Computed values

Q: What does scalar-relativistic r2SCAN give for a single gas-phase pair of neutral Pd and Ir atoms (lowest electronic state found, classical scattering by the repulsive part of the potential, by centre-of-mass energy) (remark: not checked against measurements)?
A: The elastic momentum-transfer cross section Q<sub>m</sub> at 100 eV is 5.06 Å², the elastic momentum-transfer cross section Q<sub>m</sub> at 300 eV is 3.39 Å², the elastic momentum-transfer cross section Q<sub>m</sub> at 1000 eV is 2.03 Å² and the elastic momentum-transfer cross section Q<sub>m</sub> at 3000 eV is 1.15 Å².

Task: estimate the scalar-relativistic LDA result for a single gas-phase pair of neutral W and Os atoms (lowest electronic state found, classical scattering by the repulsive part of the potential, by centre-of-mass energy) (remark: not checked against measurements).
Answer: elastic momentum-transfer cross section Q<sub>m</sub> at 100 eV 4.95 Å², elastic momentum-transfer cross section Q<sub>m</sub> at 300 eV 3.47 Å², elastic momentum-transfer cross section Q<sub>m</sub> at 1000 eV 2.14 Å² and elastic momentum-transfer cross section Q<sub>m</sub> at 3000 eV 1.28 Å²

Task: estimate the scalar-relativistic CCSD(T) result for a single gas-phase pair of neutral Ni and Zr atoms (lowest electronic state found, classical scattering by the repulsive part of the potential, by centre-of-mass energy) (remark: not checked against measurements; less sure, as one determinant describes the pair poorly).
Answer: elastic momentum-transfer cross section Q<sub>m</sub> at 100 eV 3.65 Å², elastic momentum-transfer cross section Q<sub>m</sub> at 300 eV 2.36 Å², elastic momentum-transfer cross section Q<sub>m</sub> at 1000 eV 1.36 Å² and elastic momentum-transfer cross section Q<sub>m</sub> at 3000 eV 0.722 Å²

Q: What does scalar-relativistic ωB97M-V give for an isolated pair of neutral Ne and Co atoms (lowest electronic state found, classical scattering by the repulsive part of the potential, by centre-of-mass energy) (remark: not checked against measurements)?
A: The elastic momentum-transfer cross section Q<sub>m</sub> at 100 eV is 2.53 Å², the elastic momentum-transfer cross section Q<sub>m</sub> at 300 eV is 1.40 Å², the elastic momentum-transfer cross section Q<sub>m</sub> at 1000 eV is 0.668 Å² and the elastic momentum-transfer cross section Q<sub>m</sub> at 3000 eV is 0.309 Å².

Q: What does scalar-relativistic r2SCAN give for a single gas-phase pair of neutral Sc and Ti atoms (lowest electronic state found, classical scattering by the repulsive part of the potential, by centre-of-mass energy) (remark: not checked against measurements)?
A: The elastic momentum-transfer cross section Q<sub>m</sub> at 100 eV is 3.20 Å², the elastic momentum-transfer cross section Q<sub>m</sub> at 300 eV is 1.88 Å², the elastic momentum-transfer cross section Q<sub>m</sub> at 1000 eV is 0.968 Å² and the elastic momentum-transfer cross section Q<sub>m</sub> at 3000 eV is 0.452 Å².

Q: What does scalar-relativistic CCSD(T) give for a single gas-phase pair of neutral C and K atoms (lowest electronic state found, classical scattering by the repulsive part of the potential, by centre-of-mass energy) (remark: not checked against measurements)?
A: The elastic momentum-transfer cross section Q<sub>m</sub> at 100 eV is 2.06 Å², the elastic momentum-transfer cross section Q<sub>m</sub> at 300 eV is 1.13 Å², the elastic momentum-transfer cross section Q<sub>m</sub> at 1000 eV is 0.452 Å² and the elastic momentum-transfer cross section Q<sub>m</sub> at 3000 eV is 0.174 Å².

Q: What does scalar-relativistic Hartree-Fock give for a single gas-phase pair of neutral La and Au atoms (lowest electronic state found, classical scattering by the repulsive part of the potential, by centre-of-mass energy) (remark: not checked against measurements)?
A: The elastic momentum-transfer cross section Q<sub>m</sub> at 100 eV is 5.81 Å², the elastic momentum-transfer cross section Q<sub>m</sub> at 300 eV is 3.88 Å², the elastic momentum-transfer cross section Q<sub>m</sub> at 1000 eV is 2.31 Å² and the elastic momentum-transfer cross section Q<sub>m</sub> at 3000 eV is 1.30 Å².

Task: estimate the scalar-relativistic ωB97M-V result for a single gas-phase pair of neutral F and La atoms (lowest electronic state found, classical scattering by the repulsive part of the potential, by centre-of-mass energy) (remark: not checked against measurements).
Answer: elastic momentum-transfer cross section Q<sub>m</sub> at 100 eV 3.11 Å², elastic momentum-transfer cross section Q<sub>m</sub> at 300 eV 1.98 Å² and elastic momentum-transfer cross section Q<sub>m</sub> at 1000 eV 0.996 Å²

Task: estimate the scalar-relativistic MP2 result for an isolated pair of neutral Zn and Tl atoms (lowest electronic state found, classical scattering by the repulsive part of the potential, by centre-of-mass energy) (remark: not checked against measurements).
Answer: elastic momentum-transfer cross section Q<sub>m</sub> at 100 eV 4.78 Å² and elastic momentum-transfer cross section Q<sub>m</sub> at 300 eV 3.11 Å²

Q: What does scalar-relativistic MP2 give for a single gas-phase pair of neutral Ag and I atoms (lowest electronic state found, classical scattering by the repulsive part of the potential, by centre-of-mass energy) (remark: not checked against measurements)?
A: The elastic momentum-transfer cross section Q<sub>m</sub> at 100 eV is 5.35 Å².

Q: What does scalar-relativistic CCSD(T) give for a single gas-phase pair of neutral Co and Hf atoms (lowest electronic state found, classical scattering by the repulsive part of the potential, by centre-of-mass energy) (remark: not checked against measurements; less sure, as one determinant describes the pair poorly)?
A: The elastic momentum-transfer cross section Q<sub>m</sub> at 100 eV is 3.82 Å² and the elastic momentum-transfer cross section Q<sub>m</sub> at 300 eV is 2.56 Å².

Q: What does scalar-relativistic LDA give for a single gas-phase pair of neutral Sc and Sn atoms (lowest electronic state found, classical scattering by the repulsive part of the potential, by centre-of-mass energy) (remark: not checked against measurements)?
A: The elastic momentum-transfer cross section Q<sub>m</sub> at 100 eV is 4.57 Å², the elastic momentum-transfer cross section Q<sub>m</sub> at 300 eV is 2.73 Å², the elastic momentum-transfer cross section Q<sub>m</sub> at 1000 eV is 1.42 Å² and the elastic momentum-transfer cross section Q<sub>m</sub> at 3000 eV is 0.719 Å².

Q: What does scalar-relativistic CCSD(T) give for a single gas-phase pair of neutral Co and Bi atoms (lowest electronic state found, classical scattering by the repulsive part of the potential, by centre-of-mass energy) (remark: not checked against measurements; less sure, as one determinant describes the pair poorly)?
A: The elastic momentum-transfer cross section Q<sub>m</sub> at 100 eV is 4.78 Å² and the elastic momentum-transfer cross section Q<sub>m</sub> at 300 eV is 3.06 Å².

Task: estimate the scalar-relativistic CCSD(T) result for a single gas-phase pair of neutral Mn and Zn atoms (lowest electronic state found, classical scattering by the repulsive part of the potential, by centre-of-mass energy) (remark: not checked against measurements; less sure, as one determinant describes the pair poorly).
Answer: elastic momentum-transfer cross section Q<sub>m</sub> at 100 eV 3.52 Å², elastic momentum-transfer cross section Q<sub>m</sub> at 300 eV 2.09 Å², elastic momentum-transfer cross section Q<sub>m</sub> at 1000 eV 1.08 Å² and elastic momentum-transfer cross section Q<sub>m</sub> at 3000 eV 0.569 Å²

Q: What does scalar-relativistic r2SCAN give for a single gas-phase pair of neutral Rh and Lu atoms (lowest electronic state found, classical scattering by the repulsive part of the potential, by centre-of-mass energy) (remark: not checked against measurements)?
A: The elastic momentum-transfer cross section Q<sub>m</sub> at 100 eV is 4.63 Å², the elastic momentum-transfer cross section Q<sub>m</sub> at 300 eV is 3.15 Å², the elastic momentum-transfer cross section Q<sub>m</sub> at 1000 eV is 1.89 Å² and the elastic momentum-transfer cross section Q<sub>m</sub> at 3000 eV is 1.07 Å².

Task: estimate the scalar-relativistic PBE0 result for a single gas-phase pair of neutral As and Rh atoms (lowest electronic state found, classical scattering by the repulsive part of the potential, by centre-of-mass energy) (remark: not checked against measurements).
Answer: elastic momentum-transfer cross section Q<sub>m</sub> at 100 eV 4.37 Å², elastic momentum-transfer cross section Q<sub>m</sub> at 300 eV 2.85 Å², elastic momentum-transfer cross section Q<sub>m</sub> at 1000 eV 1.55 Å² and elastic momentum-transfer cross section Q<sub>m</sub> at 3000 eV 0.823 Å²

Q: What does scalar-relativistic LDA give for a single gas-phase pair of neutral Ba and Au atoms (lowest electronic state found, classical scattering by the repulsive part of the potential, by centre-of-mass energy) (remark: not checked against measurements)?
A: The elastic momentum-transfer cross section Q<sub>m</sub> at 100 eV is 5.76 Å², the elastic momentum-transfer cross section Q<sub>m</sub> at 300 eV is 3.86 Å², the elastic momentum-transfer cross section Q<sub>m</sub> at 1000 eV is 2.29 Å² and the elastic momentum-transfer cross section Q<sub>m</sub> at 3000 eV is 1.29 Å².

Q: What does scalar-relativistic ωB97M-V give for a single gas-phase pair of neutral Li and Si atoms (lowest electronic state found, classical scattering by the repulsive part of the potential, by centre-of-mass energy) (remark: not checked against measurements)?
A: The elastic momentum-transfer cross section Q<sub>m</sub> at 100 eV is 1.36 Å², the elastic momentum-transfer cross section Q<sub>m</sub> at 300 eV is 0.649 Å², the elastic momentum-transfer cross section Q<sub>m</sub> at 1000 eV is 0.219 Å² and the elastic momentum-transfer cross section Q<sub>m</sub> at 3000 eV is 0.0659 Å².

Task: estimate the scalar-relativistic MP2 result for a single gas-phase pair of neutral Ir and Bi atoms (lowest electronic state found, classical scattering by the repulsive part of the potential, by centre-of-mass energy) (remark: not checked against measurements; far from CCSD(T), as second order isn't enough).
Answer: elastic momentum-transfer cross section Q<sub>m</sub> at 100 eV 6.10 Å² and elastic momentum-transfer cross section Q<sub>m</sub> at 300 eV 4.10 Å²

Q: What does scalar-relativistic ωB97M-V give for a homonuclear pair of neutral neon atoms in isolation (lowest electronic state found, classical scattering by the repulsive part of the potential, by centre-of-mass energy) (remark: the same calculation in r2SCAN missed its lab check on noble gases' repulsion below 80 eV)?
A: The elastic momentum-transfer cross section Q<sub>m</sub> at 100 eV is 2.04 Å², the elastic momentum-transfer cross section Q<sub>m</sub> at 300 eV is 0.955 Å², the elastic momentum-transfer cross section Q<sub>m</sub> at 1000 eV is 0.412 Å² and the elastic momentum-transfer cross section Q<sub>m</sub> at 3000 eV is 0.158 Å².

Q: What does scalar-relativistic PBE0 give for a single gas-phase pair of neutral Co and Sr atoms (lowest electronic state found, classical scattering by the repulsive part of the potential, by centre-of-mass energy) (remark: not checked against measurements)?
A: The elastic momentum-transfer cross section Q<sub>m</sub> at 100 eV is 3.62 Å², the elastic momentum-transfer cross section Q<sub>m</sub> at 300 eV is 2.34 Å², the elastic momentum-transfer cross section Q<sub>m</sub> at 1000 eV is 1.34 Å² and the elastic momentum-transfer cross section Q<sub>m</sub> at 3000 eV is 0.689 Å².

Q: What does scalar-relativistic ωB97M-V give for an isolated pair of neutral Cr and W atoms (lowest electronic state found, classical scattering by the repulsive part of the potential, by centre-of-mass energy) (remark: not checked against measurements)?
A: The elastic momentum-transfer cross section Q<sub>m</sub> at 100 eV is 3.79 Å², the elastic momentum-transfer cross section Q<sub>m</sub> at 300 eV is 2.55 Å², the elastic momentum-transfer cross section Q<sub>m</sub> at 1000 eV is 1.50 Å² and the elastic momentum-transfer cross section Q<sub>m</sub> at 3000 eV is 0.826 Å².

Task: estimate the scalar-relativistic Hartree-Fock result for a single gas-phase pair of neutral O and V atoms (lowest electronic state found, classical scattering by the repulsive part of the potential, by centre-of-mass energy) (remark: not checked against measurements).
Answer: elastic momentum-transfer cross section Q<sub>m</sub> at 100 eV 1.99 Å², elastic momentum-transfer cross section Q<sub>m</sub> at 300 eV 1.19 Å², elastic momentum-transfer cross section Q<sub>m</sub> at 1000 eV 0.578 Å² and elastic momentum-transfer cross section Q<sub>m</sub> at 3000 eV 0.238 Å²

Q: What does scalar-relativistic PBE0 give for a single gas-phase pair of neutral Ar and Kr atoms (lowest electronic state found, classical scattering by the repulsive part of the potential, by centre-of-mass energy) (remark: the same calculation in r2SCAN missed its lab check on noble gases' repulsion below 80 eV)?
A: The elastic momentum-transfer cross section Q<sub>m</sub> at 100 eV is 4.43 Å², the elastic momentum-transfer cross section Q<sub>m</sub> at 300 eV is 2.49 Å², the elastic momentum-transfer cross section Q<sub>m</sub> at 1000 eV is 1.17 Å² and the elastic momentum-transfer cross section Q<sub>m</sub> at 3000 eV is 0.561 Å².